DFT results

When a neutral missing palladium atom in La2Pt3PdSn2 (P3m1) (32-atom cell, from the pure elements) is calculated with DFT-HSE06 (remark: doubtful: it includes the strain energy of another functional's geometry), the formation enthalpy is 1.28 eV.

When a neutral missing indium atom (site 8 of 8) in In4P3As (Pm) (32-atom cell, from the pure elements) is calculated with DFT-r2SCAN, the formation enthalpy is 4.21 eV.

When a neutral missing germanium atom (next to 2 Co and 4 Fe) in Fe5CoGe6 (P2/m) (24-atom cell, from the pure elements) is calculated with DFT-r2SCAN (remark: doubtful: the cell may not be fully relaxed), the formation enthalpy is 1.26 eV.

We ran DFT-PBEsol on the neutral rubidium self-interstitial in Rb3RhF6 (P-1) (30-atom cell, from the pure elements) and found that its formation enthalpy is -0.12 eV.

We ran r2SCAN+SOC on a neutral missing zinc atom (next to 4 Au, 4 Ca and 3 Zn) in Ca3Au4Zn7 (P-1) (28-atom cell, from the pure elements) (remark: doubtful: it includes the strain energy of another functional's geometry) and found that its formation enthalpy is 0.67 eV.

We ran PET-MAD-S 1.6 (machine-learned potential) on a neutral Ag vacancy in wurtz-stannite AgCd2GaSe4 (Pmn21) (32-atom cell, from the pure elements) and found that its formation enthalpy is 0.72 eV.

We ran DFT-PBEsol on the neutral hydrogen interstitial in CsNaC2 (Pbcm) (32-atom cell, from the pure elements) (remark: doubtful) and found that its formation enthalpy is 1.28 eV.

We ran DFT-HSE06 on a neutral missing gallium atom (site 1 of 6) in Ga6PAs4Sb (Cm) (36-atom cell, from the pure elements) (remark: doubtful: it includes the strain energy of another functional's geometry) and found that its formation enthalpy is 3.18 eV.

When a neutral missing oxygen atom (next to 1 Nb and 2 Ni) in NiNbO4 (I41md) (36-atom cell, from the pure elements) is calculated with optB88-vdW (remark: doubtful: it includes the strain energy of another functional's geometry), the formation enthalpy is 2.42 eV.

We ran SevenNet-l3i5 (machine-learned potential) on a neutral missing barium atom (site 2 of 2) in NaBa3Ta2O9 (P-3m1) (45-atom cell, from the pure elements) and found that its formation enthalpy is 8.40 eV.

We ran OFR2 on a neutral O vacancy (site 6 of 8) in HfSn3O8 (Cm) (36-atom cell, from the pure elements) (remark: doubtful: it includes the strain energy of another functional's geometry) and found that its formation enthalpy is 4.02 eV.

When the neutral gallium self-interstitial in Ca3Ga2Ge2 (Immm) (35-atom cell, from the pure elements) is calculated with DFT-r2SCAN, the formation enthalpy is 1.78 eV.

We ran PET-OMat-S (machine-learned potential) on a neutral missing copper atom (site 2 of 2) in YCu6Ga6 (C2/m) (26-atom cell, from the pure elements) and found that its formation enthalpy is 0.75 eV.

We ran optPBE-vdW on a neutral missing germanium atom (next to 2 Co and 2 Ru) in La2Co3RuGe4 (P-4m2) (30-atom cell, from the pure elements) (remark: doubtful: it includes the strain energy of another functional's geometry) and found that its formation enthalpy is 2.50 eV.

When the neutral sulfur self-interstitial in NiNb2S6 (C2/m) (27-atom cell, from the pure elements) is calculated with rVV10, the formation enthalpy is 1.02 eV.

When a neutral missing platinum atom in RhPtGe (F-43m) (24-atom cell, from the pure elements) is calculated with r2SCAN-L (remark: doubtful: it includes the strain energy of another functional's geometry), the formation enthalpy is 1.32 eV.

We ran SevenNet-0+D3(BJ) (machine-learned potential) on a neutral missing selenium atom (site 5 of 7) in Hf2Zr2SSe7 (P3m1) (48-atom cell, from the pure elements) and found that its formation enthalpy is 3.14 eV.

When a neutral S vacancy (site 1 of 5) in ZrSn3S5Se3 (P3m1) (36-atom cell, from the pure elements) is calculated with rev-vdW-DF2 (remark: doubtful: it includes the strain energy of another functional's geometry), the formation enthalpy is 1.46 eV.

We ran PET-MAD-S 1.6 (machine-learned potential) on a neutral missing aluminum atom in ScAlGe (P4/nmm) (24-atom cell, from the pure elements) and found that its formation enthalpy is 0.69 eV.

When a neutral missing molybdenum atom in Ti3Mo3Ge2Si (P31m) (27-atom cell, from the pure elements) is calculated with DFT-PBEsol, the formation enthalpy is 1.57 eV.

We ran DFT (LDA) on the neutral potassium self-interstitial in KNa2SbCl6 (R3) (30-atom cell, from the pure elements) (remark: doubtful: it includes the strain energy of another functional's geometry) and found that its formation enthalpy is -0.79 eV.

When a neutral missing yttrium atom (site 1 of 2) in Y2H2ClI3 (P3m1) (32-atom cell, from the pure elements) is calculated with r2SCAN+D3(BJ), the formation enthalpy is 9.51 eV.

When a neutral missing fluorine atom in CaH2F4 (Fddd) (28-atom cell, from the pure elements) is calculated with DFT-PBEsol, the formation enthalpy is 6.44 eV.

We ran DFT-PBEsol on a neutral In-on-Pd antisite in ErPd2In (Fm-3m) (32-atom cell, from the pure elements) (remark: doubtful: the run may have ended in a false, metastable or unconverged electronic or spin state) and found that its formation enthalpy is 1.54 eV.